When La2Cu2GeSn in P-6m2 is calculated with r²SCAN, the density of electronic states g(E) within roughly 0.2 eV on either side of the Fermi level is 0.406 states/eV per atom, the Drude plasma energy ħω_p averaged over directions is 2.021 eV, the intraband plasma energy for polarisation parallel to the basal plane is 2.406 eV, the Drude plasma energy ħω_p along the c axis is 0.826 eV, the (ρλ)_avg over directions is 58.38 10⁻¹⁶ Ω m² and the ρλ perpendicular to the c-axis is 43.30 10⁻¹⁶ Ω m².
When TaGa in Cmmm is calculated with HSE06 (remark: doubtful), the density of electronic states g(E) within roughly 0.2 eV on either side of the Fermi level is 0.347 states/eV per atom.
When Hf2S2SeTe in P3m1 is calculated with rev-vdW-DF2, the density of electronic states g(E) within roughly 0.2 eV on either side of the Fermi level is 0.235 states/eV per atom.
We ran r2SCAN+SOC on Mo5W3 in P4/mmm (with the lattice vectors of Ta5W3) and found that its density of electronic states g(E) within roughly 0.2 eV on either side of the Fermi level is 0.493 states/eV per atom.
When Co2NiAl2 in R3m is calculated with HSE06, the density of electronic states g(E) within roughly 0.2 eV on either side of the Fermi level is 0.345 states/eV per atom, the spin polarization near the Fermi level is -39.85 % and the largest local spin magnetic moment μ_spin is 1.927 μB.
When Ga in Cmcm (at 9 GPa) is calculated with r²SCAN, the density of electronic states g(E) within roughly 0.2 eV on either side of the Fermi level is 0.286 states/eV per atom and the average Fermi velocity is 15.30 10⁵ m/s.
When Sc3As2S in Immm (-1% biaxial strain in the (100) plane) is calculated with LDA (remark: doubtful: the average over energy may be far from the value at the Fermi level itself, and can even change the other way), the density of electronic states g(E) within roughly 0.2 eV on either side of the Fermi level is 0.290 states/eV per atom.
When BaCdCu2P2 in P-3m1 is calculated with mTASK, the density of electronic states g(E) within roughly 0.2 eV on either side of the Fermi level is 0.047 states/eV per atom.
We ran WC on Mo2TaSi3 in Amm2 and found that its density of electronic states g(E) within roughly 0.2 eV on either side of the Fermi level is 0.517 states/eV per atom.
When HfTi2N2 in Immm (at 5 GPa) is calculated with HISS, the density of electronic states g(E) within roughly 0.2 eV on either side of the Fermi level is 0.267 states/eV per atom.
We ran LDA on V2MoCr in Fm-3m (+0.75% uniaxial strain parallel to [110]) and found that its density of electronic states g(E) within roughly 0.2 eV on either side of the Fermi level is 0.732 states/eV per atom, its average Fermi velocity is 5.762 10⁵ m/s, its elastic strain energy is 0.407 meV per atom and its uniaxial stress (+ tensile, − compressive) is 1.268 GPa.
We ran AM05+SOC on Mg4ZrAg in P4/mmm and found that its density of electronic states g(E) within roughly 0.2 eV on either side of the Fermi level is 0.530 states/eV per atom.
When PtF3 in R-3c is calculated with HSE12s (remark: doubtful: it relaxed to a cell whose proportions differ from the given one's by over 8%), the density of electronic states g(E) within roughly 0.2 eV on either side of the Fermi level is 0.292 states/eV per atom.
When Cu2SiTe3 in Imm2 is calculated with MS1, the density of electronic states g(E) within roughly 0.2 eV on either side of the Fermi level is 0.116 states/eV per atom.
When W3Cr5 in P4/mmm (with the lattice vectors of V3Cr5) is calculated with WC, the density of electronic states g(E) within roughly 0.2 eV on either side of the Fermi level is 0.589 states/eV per atom.
When Zr4NiSn in I422 is calculated with PBEsol, the density of electronic states g(E) within roughly 0.2 eV on either side of the Fermi level is 1.179 states/eV per atom, the Voigt–Reuss–Hill shear modulus is 34.69 GPa, the Young's modulus (Voigt–Reuss–Hill average) is 94.97 GPa, the elastic modulus C11 is 171.4 GPa, the elastic modulus C12 is 92.53 GPa and the elastic modulus C13 is 100.8 GPa.
We ran r2SCAN+SOC on BaMgHg2Al2 in P-3m1 and found that its density of electronic states g(E) within roughly 0.2 eV on either side of the Fermi level is 0.398 states/eV per atom.
We ran HSEsol on Sc3Zr in Cmmm and found that its density of electronic states g(E) within roughly 0.2 eV on either side of the Fermi level is 1.283 states/eV per atom and its average Fermi velocity is 2.489 10⁵ m/s.
We ran LDA on 1T-PdSe2 in P-3m1 and found that its density of electronic states g(E) within roughly 0.2 eV on either side of the Fermi level is 0.411 states/eV per atom.
We ran SOGGA on infinite-layer CaCuO2 (under biaxial strain of +2% in the (100) plane) and found that its density of electronic states g(E) within roughly 0.2 eV on either side of the Fermi level is 0.177 states/eV per atom, its average Fermi velocity is 6.663 10⁵ m/s, its elastic strain energy is 5.978 meV per atom and its average in-plane normal stress (+ tensile, − compressive) is 4.327 GPa.
When ZrRhAl5 in P4/mmm is calculated with HSE06, the density of electronic states g(E) within roughly 0.2 eV on either side of the Fermi level is 0.249 states/eV per atom.
When B19 TiPt in Pmma (+1.12% shear strain between [100] and [010]) is calculated with BEEF-vdW, the density of electronic states g(E) within roughly 0.2 eV on either side of the Fermi level is 1.095 states/eV per atom, the average Fermi velocity is 3.190 10⁵ m/s, the elastic strain energy is 0.404 meV per atom and the shear stress component is 0.715 GPa.
We ran MS1 on K2NaAuF6 in Fm-3m (remark: doubtful: a missing or small moment may come from starting with too little spin, or none) and found that its density of electronic states g(E) within roughly 0.2 eV on either side of the Fermi level is 0.913 states/eV per atom.
When ZnGa7 in Fm-3m is calculated with r²SCAN, the density of electronic states g(E) within roughly 0.2 eV on either side of the Fermi level is 0.349 states/eV per atom.